Simulation summary

[PBE0-D3(BJ)//ωB97X-D3(BJ)] gaseous Pt(PMe3), name: (trimethylphosphine)platinum (remark: not checked against measurements): vertical ionization energy = 7.02 eV, adiabatic ionisation potential (AIP) = 6.82 eV
[PBE0-D3(BJ)//ωB97X-D3(BJ)] gaseous PdH(acac), name: (acetylacetonato)hydridopalladium (remark: not checked against measurements): vertical ionization energy = 8.39 eV, ionization energy (adiabatic, cation rearranged) = 6.60 eV, electron affinity (vertical) = 1.19 eV, adiabatic electron affinity EA_ad = 1.63 eV, negative-ion vertical detachment energy = 2.23 eV
[r²SCAN-D4//ωB97X-D3(BJ)] gaseous IrCp(CO)(NMe3), name: carbonyl(cyclopentadienyl)(trimethylamine)iridium (remark: not checked against measurements): vertical ionization energy = 6.00 eV, adiabatic ionisation potential (AIP) = 5.88 eV, adiabatic electron affinity (anion is a weakly bound complex of fragments) = 0.30 eV, vertical detachment energy of the anion (weakly bound fragments) = 1.83 eV
[r²SCAN-D4//ωB97X-D3(BJ)] gaseous Al(MeCp)Me, name: methyl(methylcyclopentadienyl)aluminium (remark: not checked against measurements): vertical ionization energy = 6.09 eV, adiabatic ionisation potential (AIP) = 5.02 eV, electron affinity (vertical) = 0.11 eV, adiabatic electron affinity (anion optimises to a rearranged structure) = 0.82 eV, vertical detachment energy of the isomerized anion = 1.72 eV
[CCSD(T)//ωB97X-D3(BJ)] gaseous BH2(OiPr), name: isopropoxyborane (remark: not checked against measurements): vertical ionization energy = 11.24 eV, adiabatic ionisation potential (AIP) = 10.18 eV
[r²SCAN-D4//ωB97X-D3(BJ)] gaseous AlBr3(OMe2), name: tribromo(dimethyl ether)aluminium (remark: not checked against measurements): vertical ionization energy = 9.32 eV, adiabatic ionisation potential (AIP) = 9.15 eV, adiabatic electron affinity (anion is a weakly bound complex of fragments) = 0.54 eV, vertical detachment energy of the anion (weakly bound fragments) = 2.89 eV
[ωB97M-V//ωB97X-D3(BJ)] gaseous NbBr3, name: niobium tribromide (remark: not checked against measurements): vertical ionization energy = 8.11 eV, adiabatic ionisation potential (AIP) = 7.91 eV, electron affinity (vertical) = 2.08 eV, adiabatic electron affinity EA_ad = 2.39 eV, negative-ion vertical detachment energy = 2.62 eV
[B2GP-PLYP-D3(BJ)//ωB97X-D3(BJ)] gaseous ZnMe(StBu), name: (tert-butanethiolato)(methyl)zinc (remark: not checked against measurements): vertical ionization energy = 8.40 eV, adiabatic ionisation potential (AIP) = 8.23 eV, adiabatic electron affinity EA_ad = -0.03 eV, negative-ion vertical detachment energy = 0.87 eV
[ωB97M-V//ωB97X-D3(BJ)] gaseous SnMeEt, name: ethyl(methyl)tin (remark: not checked against measurements): vertical ionization energy = 7.82 eV, adiabatic ionisation potential (AIP) = 7.50 eV, electron affinity (vertical) = 0.67 eV, adiabatic electron affinity EA_ad = 0.75 eV, negative-ion vertical detachment energy = 0.79 eV
[B2GP-PLYP-D3(BJ)//ωB97X-D3(BJ)] gaseous 1,4-C6H4(NH2)2, name: 1,4-diaminobenzene: vertical ionization energy = 7.13 eV, adiabatic ionisation potential (AIP) = 6.62 eV
[r²SCAN-D4//ωB97X-D3(BJ)] gaseous Ta(vinyl)F4, name: tetrafluoro(vinyl)tantalum (remark: not checked against measurements): vertical ionization energy = 11.04 eV, adiabatic ionisation potential (AIP) = 9.55 eV, electron affinity (vertical) = 0.72 eV, adiabatic electron affinity EA_ad = 1.27 eV, negative-ion vertical detachment energy = 1.72 eV
[ωB97M-V//ωB97X-D3(BJ)] gaseous B(SMe)3, name: tris(methanethiolato)borane (remark: not checked against measurements): vertical ionization energy = 8.79 eV, adiabatic ionisation potential (AIP) = 8.67 eV